Formula	Space group	Case	Method	Remark	Result
the first intermediate in the aqueous cleavage of the Si-N bond of Si(NH2)2(OH)-NH2 (a cluster model of silicon nitride) by HO2⁻ (keeping its O-O bond)	-	3 further explicit waters, etchant at 1 mol/L, associative path; at this point: adduct	B3LYP-D4/C-PCM	-	Si–N distance to the leaving group 1.769 Å
Si dangling bond back-bonded to two N and one O near the Si$_{4}$O$_{5}$N$_{2}$/Si(001) interface	-	1.9 Å into the amorphous Si4O5N2 from interface 1, total charge 0, reaction: Si-H + H2S → Si-SH + H2	HISS	one path at one site in one model; an end point may not be fully relaxed; not checked against measurements	energy of the initial state with respect to a lone neutral passivated site and a free H$_{2}$S molecule 0.10 eV; transition-state energy E$_{TS}$ referenced to the isolated neutral passivated dangling bond and H$_{2}$S(g) 2.62 eV
amorphous In-Ga oxide (In:Ga = 2:1)	-	11 non-hydroxyl O atoms (those within 4 Å of the defect) at interstitial H (charge -1; as a hydroxyl; nearest metals Ga at 2.3 Å, Ga at 2.4 Å, In at 2.6 Å, In at 2.8 Å and Ga at 3.0 Å)	r²SCAN	not checked against measurements; a learned potential made the glass; it may ionize in a larger cell; metals trap two of the electrons, and in HSE06 such forms are almost never as stable as charge +1; includes a lasting rearrangement of the glass; without the cell's charged background, about 0.2 eV higher per unit of positive charge	initial-state ⟨E$_{B}$(defect) − E$_{B}$(no defect)⟩ for the O 1s level of the same atoms -0.02 eV
second transition state in the aqueous cleavage of the Si-Si bond of SiH(OH)-SiH2 in the ring SiH(OH)(SiH2)5 (a cluster model of amorphous silicon) by water	-	3 further explicit waters, in pure water, direct path with no adduct; at this point: 2 H transfers	ωB97M-V/SMD//B3LYP-D4	-	IAO charge on the central Si atom 1.23 e; leaving-silicon IAO charge -0.13 e
β-Si$_{3}$N$_{4}$(0001) with NH$_{2}$ at 6.0 × 10¹⁴ cm⁻² and NH at 6.0 × 10¹⁴ cm⁻²	-	reaction Ta-N-H* + AlMe3 → Ta-N-AlMe2* + CH4 (next cycle's ligand exchange; following N-H* + TaCl5 → N-TaCl4* + HCl and then N-TaCl4* + NH3 → N-TaCl3(NH2)* + HCl and then N-TaCl3(NH2)* + NH3 → N-TaCl2(NH2)2* + HCl and then N-TaCl2(NH2)2* + NH3 → N-TaCl(NH2)3* + HCl and then N-TaCl(NH2)3* + NH3 → N-Ta(NH2)4* + HCl; the grafted Ta is bonded to one NH of the surface), 1.50 nm² cell	transition-state theory on HSE06-D3(BJ)//r2SCAN+rVV10	r2SCAN+rVV10 missed its lab check on barriers	log10(r/s⁻¹) per free site from the gas at 1 Torr and 400 °C 2.1
CoAl	Pm$\bar{3}$m	in compression along [100], other stresses relaxed	r²SCAN	run without spin, though a magnetic state lies lower at the highest stress; past the first instability in r2SCAN	lowest vibrational frequency of a small supercell strained 8% in compression (rigid translations removed, imaginary shown as negative) 5.05 THz; lowest vibrational frequency of a small supercell strained 12% in compression (rigid translations removed, imaginary shown as negative) 3.93 THz; lowest vibrational frequency of a small supercell strained 20% in compression (rigid translations removed, imaginary shown as negative) -3.85 THz; lowest vibrational frequency of a small supercell strained 30% in compression (rigid translations removed, imaginary shown as negative) -10.48 THz
the gas-phase protolysis SnCl2F2 + HF → SnClF3 + HCl	-	-	ωB97M-V//ωB97X-D3(BJ)	-	Eckart tunnelling factor κ at 100 °C for the highest TS 1.3; Eckart tunnelling factor κ at 200 °C for the highest TS 1.2; Eckart tunnelling factor κ at 300 °C for the highest TS 1.1; Eckart tunnelling factor κ at 400 °C for the highest TS 1.1
6-atom rhenium cluster on the (110) surface of molybdenum	-	lowest form found, unreacted with the surface	RPBE	the same calculation in r2SCAN+rVV10 missed its lab check	binding energy per atom relative to isolated adatoms (positive = bound) 0.32 eV; ΔE for detaching one adatom to infinite separation on the surface 0.56 eV; E/atom above the bulk metal 0.85 eV; E$_{b}$ = (E$_{slab}$ + n E$_{atom}$ − E$_{cluster}$/slab)/n 6.19 eV; fragmentation energy into adsorbed clusters of 4 and 2 atoms 0.88 eV; fragmentation energy into adsorbed clusters of 3 and 3 atoms 1.04 eV
BiSbTe$_{3}$	P2/m	iron at the bismuth position, an ordered alloy	HSE06	this charge state isn't settled	shortest Fe–Te bond length, q = -1 2.84 Å; off-center distance of the Fe dopant, charge state -1 0.14 Å
gaseous SbH(NHMe)2	-	name: hydridobis(methylamido)antimony	G0W0@ωB97X-D3(BJ)//ωB97X-D3(BJ)	not checked against measurements	IE of occupied level 8, numbered from the top with degenerate levels merged 14.3 eV; IE of occupied level 9, numbered from the top with degenerate levels merged 14.9 eV; IE of occupied level 10, numbered from the top with degenerate levels merged 15.7 eV; IE of occupied level 11, numbered from the top with degenerate levels merged 18.2 eV; IE of occupied level 12, numbered from the top with degenerate levels merged 21.3 eV; IE of occupied level 13, numbered from the top with degenerate levels merged 21.7 eV
Co/Si-terminated CoSi$_{2}$(110) with one Co atom 1.9 Å below the surface replaced by Ta	-	Ta relaxes off the site	BEEF-vdW on rescaled rev-vdW-DF2 geometries	the same calculation in rev-vdW-DF2 missed its lab check on pure metals; metastable, as the impurity lies lower away from the site	ΔE for host + Ta(s) → host with Ta replacing one Co + Co(s, ferromagnetic) 1.76 eV
F segregated at the Σ9 (114)[1$\bar{1}$0] symmetric tilt grain boundary in fcc Cu	-	substituting for Cu 2.1 Å from the boundary plane, one solute atom per 1.08 nm²	r²SCAN	this method missed its lab check	solute binding energy relative to a substitutional site in bulk Cu, negative if bound -0.38 eV
gaseous Cr(CO)4(CNMe)	-	name: tetracarbonyl(methyl isocyanide)chromium	ωB97X-D3(BJ)	-	shortest central atom–ligand distance d(Cr–C) 1.835 Å; longest Cr(center)–C(ligand) distance 1.993 Å; minimum bond angle θ(C–Cr–C) 89 deg; largest ∠C–Cr–C 178 deg
Si$_{2}$N$_{2}$O	-	recoiling O atom, sinoite structure, axes c < b < a, bonded to 2 Si, 200-atom cell at 0 K, kicked along [-0.18 0.26 1], 61° from pointing at a bonded neighbour, on a line that passes 1.3 Å from the N atom 2.5 Å ahead, one trajectory after a recoil of 18.8 eV	RPBE on r2SCAN geometries	not checked against measurements	stored defect energy after relaxation 7.21 eV
GaN	-	cerium at the gallium position, charge +1, no free-carrier scattering, 1e20 defects/cm³, averaged over directions	PBEsol (partly with r2SCAN force constants) + T-matrix and Boltzmann transport	the same calculation in r2SCAN missed its lab check on dopants that give free carriers; the defect's scattering is probably a little low	suppression of the phonon thermal conductivity at 300 K 63 %; defect-induced thermal resistivity at 300 K 7.6 m K/kW
gas-phase reaction WCl$_{5}$F + HF → WCl$_{4}$F$_{2}$ + HCl	-	-	transition-state theory with Eckart tunneling on ωB97M-V//ωB97X-D3(BJ)	this method missed its lab check on rates	base-10 logarithm of the limiting high-pressure rate constant k$_{∞}$ in cm³ molecule⁻¹ s⁻¹ at 100 °C -23.2; base-10 logarithm of the limiting high-pressure rate constant k$_{∞}$ in cm³ molecule⁻¹ s⁻¹ at 200 °C -21.1; base-10 logarithm of the limiting high-pressure rate constant k$_{∞}$ in cm³ molecule⁻¹ s⁻¹ at 300 °C -19.7; base-10 logarithm of the limiting high-pressure rate constant k$_{∞}$ in cm³ molecule⁻¹ s⁻¹ at 400 °C -18.7